[PBEsol ΔSCF on HSE06 geometries] (001)Si/SiO2 structure, Si atom (bonded to 1 O at 1.69 Å and 3 Si at 2.35 to 2.36 Å; 1.7 Å from the defect's centre; 0.7 Å into the Si from the interface) at a regular Si-Si bond with added F (charge -1; 0.3 Å into the amorphous SiO2 from the interface) in a stack (remark: atoms' shifts narrowly missed their lab check; one small model of the interface; the passivant doesn't stay bonded at the defect; the frozen core made Si's shifts 12% too large in test molecules): E_B(Si 2p, with defect) − E_B(Si 2p, same atom without defect) = -0.36 eV, Si 2p initial-state shift referenced to the same atom without the defect = -0.36 eV, final-state (screening) contribution to the Si 2p binding energy shift relative to the same atom in the defect-free structure = 0.00 eV
[PBEsol on HSE06 geometries] Si, complex of substitutional Se and substitutional As, charge 0, spin 1/2, about C3v symmetry, nucleus: Si with 3 Si at 2.33 to 2.34 Å and 1 Se at 2.41 Å, with the most spin, mean of 3 alike (remark: probably depends on the cell's size): N↑ − N↓ in the atom's Voronoi cell = 0.083 electrons